DFT results

* OH⁺ + BF + 2e⁻ fragmentation channel of gas-phase BF(OH) under electron impact: CCSD(T)//ωB97X-D3(BJ) (remark: not checked against measurements) thermodynamic threshold energy at 0 K 16.83 eV
* gas-phase dissociative electron attachment e⁻ + BCl3(PMe3) → BCl2(PMe3)⁻ + Cl: PBE0-D3(BJ)//ωB97X-D3(BJ) (remark: not checked against measurements) thermodynamic threshold energy at 0 K 4.45 eV